Calculated properties

Pb2ZrHfO6 (space group Pmm2) by DFT (LDA) (remark: doubtful: it includes the strain energy of another functional's geometry) → energy of formation -2.92 eV per atom
ZrTiN2 (space group P4/mmm) by MACE-MPA-0 (machine-learned potential) → energy of formation -1.68 eV per atom
cubic DyFeLi12 (space group Fm-3c) by DFT-PBE → energy of formation 0.18 eV per atom
ZrWMo2S8 (space group Pmm2) by PBE+D3(BJ) → energy of formation -1.03 eV per atom
Co2NiAl (space group P-6m2) by MACE-MPA-0 (machine-learned potential) → energy of formation -0.07 eV per atom
CuSe (space group F-43m) by rev-vdW-DF2 → energy of formation -0.11 eV per atom [measured: CuSe (α, P63/mmc): formation enthalpy -39.5 kJ/mol (298.15 K, direct synthesis calorimetry)]
tetragonal CoLi2MnP2 (space group P-4m2) by WC → energy of formation -0.68 eV per atom
tetragonal InN3Sc2 (space group I4/mmm) by DFT-PBE (remark: doubtful: it includes the strain energy of another functional's geometry) → energy of formation -1.11 eV per atom
tetragonal Hf2KO6Y (space group I-42m) by MACE-MPA-0+D3(BJ) (machine-learned potential) → energy of formation -3.47 eV per atom
orthorhombic HfO6Si2 (space group C222) by DFT-PBE (remark: doubtful: it includes the strain energy of another functional's geometry) → energy of formation -2.85 eV per atom
Ir2RuPtSi8 (space group Pmm2) by DFT-PBE → energy of formation -0.44 eV per atom
orthorhombic Ba2SnO4 (dibarium stannate) (space group Pnma) by DFT-PBEsol → energy of formation -2.31 eV per atom
monoclinic ordered In0.5Ga0.5S0.5Te0.5 (space group Pm) by DFT-PBE → energy of formation -0.39 eV per atom
BaZr3O6 (space group P4/mmm) by DFT-PBEsol → energy of formation -2.81 eV per atom
trigonal ordered NbSSe0.5Te0.5 (space group P3m1) by vdW-DF → energy of formation -0.88 eV per atom
monoclinic Bi4BrNO4 (space group C2/m) by DFT (LDA) → energy of formation -0.79 eV per atom
trigonal Bi2K3PS6 (space group P-3m1) by DFT (LDA) (remark: doubtful: it includes the strain energy of another functional's geometry) → energy of formation -0.74 eV per atom
monoclinic ordered Na0.5Li0.5YSe2 (space group Cm) by DFT (LDA) (remark: doubtful: it includes the strain energy of another functional's geometry) → energy of formation -1.70 eV per atom
Al2Pb (space group Fm-3m) by DFT-PBE → energy of formation 0.48 eV per atom
monoclinic B2N7Sc5 (space group C2/m) by MACE-MPA-0 (machine-learned potential) → energy of formation -1.18 eV per atom
trigonal HfO6Ta2 (space group P-3m1) by DFT-r2SCAN (remark: doubtful: it includes the strain energy of another functional's geometry) → energy of formation -2.98 eV per atom
trigonal Ga2InP3 (space group P3m1) by DFT-PBEsol → energy of formation -0.30 eV per atom
monoclinic MoSi5TiW2 (space group Cm) by DFT-r2SCAN → energy of formation -0.28 eV per atom
tetragonal ordered HgS0.6Te0.4 (space group I4/mmm) by PET-OMat-S (machine-learned potential) → energy of formation 0.04 eV per atom